First-principles data

rev-vdW-DF2 on r²SCAN+rVV10 geometries run on fluorinated silicate glass (SiOF) containing 7 at.% F (Si36F8O68 cell), one HCl molecule, lowest-energy site in one cell, centered 2.9 Å from the nearest atom of the pristine glass, shortest contact H–F 2.32 Å (remark: not checked against measurements; the glass is a bond-switching model) finished: incorporation energy relative to the isolated gas species (negative if bound) = -0.38 eV
optB86b-vdW on r²SCAN geometries run on ZrN (Fm-3m), interstitial Pt (remark: not checked against measurements; it pushes an atom of N off its site) finished: solution energy of Pt relative to bulk Pt = 8.30 eV
r²SCAN run on nickel monosilicide (NiSi) (Pnma, no. 62), Cl_i defect, most stable site, Cl takes a site of Si and pushes that atom out, Cl next to 6 Ni and 3 Si, one Si atom moved from its own site to a site of Ni, host Ni displaced off the lattice sites, Cl taken from Cl2 gas (remark: not checked against measurements; the small cell strains the interstitial, raising its energy) finished: heat of solution without zero-point correction = 4.66 eV, dissolution energy including zero-point vibrational energy = 4.68 eV
rev-vdW-DF2 on r²SCAN+rVV10 geometries run on Si28B6P4O75 glass (a borophosphosilicate with Si, B and P in the atomic proportions 14:3:2), one CO2 molecule, lowest-energy site in one cell, centered 2.8 Å from the nearest atom of the pristine glass, shortest contact C–O 2.82 Å (remark: not checked against measurements; the glass is a bond-switching model) finished: incorporation energy relative to the isolated gas species (negative if bound) = -0.38 eV
DD-PBE0 on r²SCAN geometries run on additional Rh atom in carbon-doped oxide (SiCOH) with one methyl per Si atom, charge state +1, EF at midgap, averaged over the lowest-energy site of each cell (remark: not checked against measurements; the glass is a bond-switching model; this method may prefer other sites) finished: solution energy referenced to the isolated Rh atom = -1.14 eV
r²SCAN run on Al interstitial in a-Si4O5N2, charge state +2, EF at midgap, averaged over the lowest-energy site of each cell (remark: not checked against measurements; a learned potential made the glass; charge or spin leaves the guest in some cells) finished: solution energy relative to bulk Al = 2.23 eV, solution energy referenced to the isolated Al atom = -1.36 eV
RPBE on rescaled r²SCAN geometries run on tantalum nitride (TaN) (P-62m, no. 189), H at a vacancy trap on the N sublattice, H coordinated by 5 Ta and 2 N, vacancy formation energy included, H referenced to H2 gas and removed N to elemental N (remark: not checked against measurements) finished: heat of solution without zero-point correction = 3.18 eV, solution energy including r2SCAN zero-point energy = 3.22 eV
r²SCAN run on AlTiN2 (I41/amd, no. 141), Mo_Ti defect, ordered alloy (remark: not checked against measurements) finished: E_sol(Mo), μ_Mo = E_bulk(Mo), μ_Ti = E_bulk(Ti) = 2.97 eV
r²SCAN run on Cu (Fm-3m), C trapped at a vacancy, C next to 5 Cu, including the vacancy's formation, C taken from CH4 with release of H2 (remark: not checked against measurements) finished: heat of solution without zero-point correction = 4.94 eV, dissolution energy including zero-point vibrational energy = 4.36 eV
DD-PBE0 on r²SCAN geometries run on interstitial Ru atom in porous organosilicate glass (SiCOH) with two methyls per three Si atoms, charge state -1, EF at midgap, averaged over the lowest-energy site of each cell (remark: not checked against measurements; the glass is a bond-switching model) finished: solution energy referenced to the isolated Ru atom = 2.30 eV
rev-vdW-DF2 on r²SCAN+rVV10 geometries run on a-SiO2, one Cl2 molecule, lowest-energy site in one cell, centered 3.34 Å from the nearest atom of the pristine glass, shortest contact Cl–O 2.79 Å (remark: not checked against measurements; a learned potential made the glass) finished: incorporation energy relative to the isolated gas species (negative if bound) = -0.57 eV
PBE0-D3(BJ) on r²SCAN+rVV10 geometries run on amorphous GeS2, one He atom, at one cell's lowest site, centred 3.11 Å from the nearest atom of the undisturbed glass, closest contact He to S 3.15 Å (remark: not checked against measurements; a learned potential made the glass) finished: incorporation energy relative to the isolated gas species (negative if bound) = -0.02 eV
PBEsol on r²SCAN geometries run on Cu interstitial in a-Zn2SiO4, charge state -1, EF at midgap, averaged over the lowest-energy site of each cell (remark: not checked against measurements; a learned potential made the glass) finished: solution energy relative to bulk Cu = 2.55 eV, solution energy referenced to the isolated Cu atom = -1.53 eV
RPBE on r²SCAN geometries run on Nb2N (P-31m), interstitial Mo (remark: not checked against measurements; a lower, disordered structure isn't counted) finished: solution energy of Mo relative to bulk Mo = 6.48 eV
PBE0-D3(BJ) on r²SCAN+rVV10 geometries run on a-Si3N4, one Ar atom, lowest-energy site in one cell, centered 2.36 Å from the nearest atom of the pristine glass, shortest contact Ar–N 2.57 Å (remark: not checked against measurements; a learned potential made the glass) finished: incorporation energy relative to the isolated gas species (negative if bound) = 1.31 eV
r²SCAN run on WSi2 (I4/mmm), Pt on Si's site, rich limits set by the pure elements or spontaneous vacancies, ignoring other compounds (remark: not checked against measurements; may not be converged with the cell's size) finished: solution energy of Pt under W-rich conditions, relative to bulk Pt = 1.52 eV, solution energy of Pt under Si-rich conditions, relative to bulk Pt = 1.99 eV
RPBE on r²SCAN geometries run on Nb4N3 (I4/mmm), W on Nb's site, the lowest of the inequivalent sites (remark: not checked against measurements) finished: E_sol(W), μ_W = E_bulk(W), μ_Nb = E_bulk(Nb) = 1.36 eV
RPBE on rescaled r²SCAN geometries run on molybdenum (Mo) (Im-3m, no. 229), Br–vacancy complex, vacancy creation plus Br insertion beside 14 Mo, HBr dissociating to supply Br and give off H2 (remark: not checked against measurements) finished: heat of solution without zero-point correction = 3.98 eV, solution energy including r2SCAN zero-point energy = 3.97 eV
r²SCAN+rVV10 on r²SCAN geometries run on single Cu interstitial in densified amorphous SiO2, charge state +1, EF at midgap, averaged over the lowest-energy site of each cell (remark: not checked against measurements; the glass is a bond-switching model) finished: solution energy relative to bulk Cu = 1.86 eV, solution energy referenced to the isolated Cu atom = -2.27 eV
r²SCAN+rVV10 on rescaled r²SCAN geometries run on titanium disilicide (TiSi2) (Fddd, no. 70), B_i defect, lowest-energy site, B coordinated by 4 Si and 2 Ti, referenced to α-rhombohedral B (remark: not checked against measurements) finished: heat of solution without zero-point correction = 0.62 eV
r²SCAN run on Pt (Fm-3m), N trapped at a vacancy, N next to 4 Pt, including the vacancy's formation, N taken from N2 gas (remark: not checked against measurements; run without spin, though r2SCAN would give the crystal moments; a site further from the vacancy may bind it more) finished: heat of solution without zero-point correction = 2.46 eV, dissolution energy including zero-point vibrational energy = 2.51 eV
PBEsol on r²SCAN geometries run on Rh interstitial in a-Ta75Si25, initial guess: largest voids, structure relaxed, mean across sites (remark: not checked against measurements; a learned potential made the glass) finished: solution energy relative to bulk Rh = -0.13 eV
r²SCAN run on copper dialuminide (CuAl2) (I4/mcm, no. 140), Ru_Cu defect (remark: not checked against measurements) finished: E_sol(Ru), μ_Ru = E_bulk(Ru), μ_Cu = E_bulk(Cu) = -0.89 eV
PBE0-D3(BJ) on r²SCAN+rVV10 geometries run on Si36N22C28H54 model of a-SiCN:H at 39 at% H, one triplet O2 molecule, lowest-energy site in one cell, centered 2.79 Å from the nearest atom of the pristine glass, shortest contact O–H 2.67 Å (remark: not checked against measurements; the glass is a bond-switching model; the search can miss sites where the gas takes an electron or reacts) finished: incorporation energy relative to the isolated gas species (negative if bound) = -0.21 eV